Calculated properties

ScAsTe (P4/nmm) was studied in r2SCAN (remark: the crystal is unstable), where its exothermicity of the O2 uptake reaction equals 9.49 eV per molecule.

vanadium aluminum carbide (V3Al2C) (P4132) (species: O2) was studied in r2SCAN, where its exothermicity of the O2 uptake reaction equals 10.53 eV per molecule and its O2 uptake by weight in the first reaction step equals 7.3 %.

Within r2SCANh, Rb3AsS3 (P213) is found to have an exothermicity of the O2 uptake reaction of 4.92 eV per molecule and an O2 uptake by weight in the first reaction step of 9.0 %.